DFT results

1. Ca3Ge2P4 in P21/c: HSE06 + SOC intrinsic σ/τ along the most conductive axis at 600 K 1.3e-05 ×10¹⁸ per Ω m s, undoped electrical conductivity normalised by relaxation time τ (second principal axis, 600 K) 8.7e-06 ×10¹⁸ per Ω m s, electrical conductivity divided by relaxation time (undoped, third-best conducting axis, 600 K) 7.4e-06 ×10¹⁸ per Ω m s
2. ordered GeTe0.5S0.5 in P21/m, #11: r2SCAN + SOC (remark: The undoped crystal's own electrons and holes change the coefficient by 10 μV/K or more up to 10¹⁸ per cm³ at 600 K and up to 10¹⁹ at 900 K, and the second set's often at heavier doping and lower temperature too. Those values hang on the gap, and on giving electrons and holes the same relaxation time. r2SCAN usually makes a gap too narrow. HSE06 gives these bands a gap of 0.83 eV) intrinsic thermopower along the third most conductive direction at 600 K 122 μV K⁻¹, intrinsic thermopower along the third most conductive direction at 900 K -28 μV K⁻¹
3. Au2NiBa6 in Pnnm, #58: DFT-r2SCAN EFG tensor eigenvalue Vzz for Au 3.82 ×10²¹ V/m², η of the EFG at Au 0.96
4. Pt12AuSb3 in P4/mmm: DFT-r2SCAN EFG tensor eigenvalue Vzz for Au 6.33 ×10²¹ V/m², η of the EFG at Au 0.00, unsigned quadrupole coupling constant (QCC) of Au 83.7 MHz, highest ν_NQR(Au) 41.8 MHz
5. Co3Sr5F19 in Cc, #9: r2SCAN+U occupation n_3d per Co atom 6.6, DOS-weighted average of E − E_VBM over occupied Co 3d states -4.45 eV, occupation n_2p per F atom 5.7, DOS-weighted average of E − E_VBM over occupied F 2p states -2.04 eV
6. Ba2CoCuN in P4/mmm: r2SCAN + SOC magnetocrystalline anisotropy energy per unit volume -0.47 MJ/m³, MAE -0.34 meV per magnetic atom
7. Ba2Ce2O5 in C2/m: DFT-HSE06 maximum magnitude of the atomic-sphere moment μ(Ce) 0.93 μB
8. ZnPt2Ni in Cmmm, #65: r2SCAN + SOC magnetocrystalline anisotropy energy per unit volume 0.93 MJ/m³, MAE 0.32 meV per magnetic atom
9. monoclinic Bi2Se3O10(110) on top of fluorite ThO2(111): r2SCAN+rVV10 with HSE06 band edges (remark: this method missed its lab check) Ec(Bi2Se3O10) - Ec(ThO2) -1.93 eV
10. ZnIr2Ca3 in R-3c, #167: DFT-r2SCAN daylight transmittance of a 10 nm film 36 %
11. FeNi2Pt3 in Cmmm: r2SCAN + SOC magnetocrystalline anisotropy energy per unit volume 3.01 MJ/m³, MAE 0.50 meV per magnetic atom, anisotropy field Ba 8.3 T, κ (magnetic hardness) 2.13, theoretical maximum energy product 166 kJ/m³
12. Ag2Sr8Ge in Cm, #8: DFT-r2SCAN DOS(EF) 0.51 per eV per atom, bare linear specific-heat coefficient γb 13.2 mJ/(mol K²)
13. MnMgP2O7 in C2, #5: r2SCAN+U one-dimensional r.m.s. amplitude of vibration of magnesium atoms at 298 K 0.077 angstrom, one-dimensional r.m.s. amplitude of vibration of manganese atoms at 298 K 0.097 angstrom, one-dimensional r.m.s. amplitude of vibration of phosphorus atoms at 298 K 0.064 angstrom, one-dimensional r.m.s. amplitude of vibration of oxygen atoms at 298 K 0.092 angstrom
14. Ca2O2F5 in Cmmm, #65: r2SCAN shifted to the HSE06 gap direct-transition absorption coefficient α(589 nm) 19 per μm, η_max of an ideal 0.5 μm thick solar cell (direct transitions only) 22.3 %
15. KVO6S in P212121, #19: DFT-r2SCAN one-dimensional r.m.s. amplitude of vibration of potassium atoms at 0 K 0.067 angstrom, one-dimensional r.m.s. amplitude of vibration of vanadium atoms at 0 K 0.043 angstrom, one-dimensional r.m.s. amplitude of vibration of sulfur atoms at 0 K 0.047 angstrom, one-dimensional r.m.s. amplitude of vibration of oxygen atoms at 0 K 0.066 angstrom
16. AuRhY2 in P4/mmm, #123: DFT-r2SCAN unsigned quadrupole coupling constant (QCC) of Au 8.18 MHz, highest ν_NQR(Au) 4.09 MHz
17. KNa(O2)2 in P2/c: r2SCAN shifted to the HSE06 gap calculated offset of the absorption onset above the band gap 0.01 eV, photon energy hν at the 10 per micron onset of direct absorption 2.61 eV, direct-transition absorption coefficient α(589 nm) 0.00 per μm, η_max of an ideal 0.5 μm thick solar cell (direct transitions only) 11.0 %
18. Mn2Au5 in C2/m: r2SCAN + SOC orbital magnetic moment of manganese with spins along [−0.38 0 1] -0.002 μB, μ_orb of Mn (spins ∥ b) 0.001 μB
19. Ga2BaSi2O8 in C2/c, #15, Tb(Ba), growth conditions most conducive to defect formation: r2SCAN with HSE06 band edges formation energy ΔEf with the Fermi level at the center of the bandgap 1.07 eV
20. amorphous Si4O5N2, C on N's site: DFT-HSE06 (remark: this method missed its lab check in oxides; a learned potential made the glass; HSE06 spreads holes too much in silica) site-to-site standard deviation of the vertical transition level (+1 → 0) relative to the valence band maximum 0.57 eV, site-to-site standard deviation of the vertical transition level (0 → -1) relative to the valence band maximum 0.45 eV, site-to-site standard deviation of the vertical transition level (-1 → 0) relative to the valence band maximum 0.48 eV
21. ZnY2O4 in C2/m, #12, hole transport: HSE06 + SOC (S²σ/τ)_max at T = 900 K 23 ×10¹⁰ W/(m K² s)
22. V2TaSnO8 in Cmmm, #65: DFT-r2SCAN spin-wave stiffness constant D 126 meV Å², exchange stiffness 1.1 pJ/m
23. Zn5AuTi6 in Cmmm, #65: DFT-r2SCAN EFG tensor eigenvalue Vzz for Au -18.8 ×10²¹ V/m², η of the EFG at Au 0.25, unsigned quadrupole coupling constant (QCC) of Au 249 MHz, highest ν_NQR(Au) 126 MHz
24. ZnHg2S3 in Cmc21, #36: DFT-r2SCAN one-dimensional r.m.s. amplitude of vibration of mercury atoms at 0 K 0.046 angstrom, one-dimensional r.m.s. amplitude of vibration of zinc atoms at 0 K 0.049 angstrom, one-dimensional r.m.s. amplitude of vibration of sulfur atoms at 0 K 0.052 angstrom
25. Au2Nb2Ta3 in P-1, #2: DFT-r2SCAN EFG tensor eigenvalue Vzz for Au -11.0 ×10²¹ V/m², η of the EFG at Au 0.67
26. Pd3CaRb2F12 in P-1, #2: DFT-r2SCAN hull distance 43 meV/atom, crystal binding energy relative to isolated atoms 3.77 eV atom⁻¹, D_calc 4.25 g/cc
27. hexagonal Hf5Ge3(10-10)/orthorhombic Bi2GeO5(110) contact: r2SCAN+rVV10 with HSE06 band edges (remark: this method failed a lab check: a barrier's change between two metals on one substrate) n-SBH 0.52 eV
28. Pt6Y2B in P-3m1, #164: DFT-r2SCAN EFG tensor eigenvalue Vzz for Pt -16.7 ×10²¹ V/m², η of the EFG at Pt 0.98
29. RuKCl4 in P-1, #2: r2SCAN+rVV10 calculated bandgap energy 0.54 eV
30. Tl(0001) on top of NbC(001) (rock salt type): r2SCAN+rVV10 contact angle 23 deg
31. HgAg2GeTe4 in I-42m, #121: r2SCAN+rVV10 EFG tensor eigenvalue Vzz for Ge -0.05 ×10²¹ V/m², η of the EFG at Ge 0.00, unsigned quadrupole coupling constant (QCC) of Ge 0.214 MHz, highest ν_NQR(Ge) 0.036 MHz
32. SrSn3Se4 in Pm: r2SCAN + SOC (remark: The undoped crystal's own electrons and holes change the coefficient by 10 μV/K or more up to 10¹⁸ per cm³ at 900 K, and the second set's often at heavier doping and lower temperature too. Those values hang on the gap, and on giving electrons and holes the same relaxation time. r2SCAN usually makes a gap too narrow. HSE06 gives these bands a gap of 0.83 eV) Seebeck coefficient S of the undoped material in its most conductive direction at room temperature 137 μV K⁻¹, Seebeck coefficient α without doping (second most conductive axis, T = 300 K) 203 μV K⁻¹, Seebeck coefficient α without doping (second most conductive axis, T = 900 K) -18 μV K⁻¹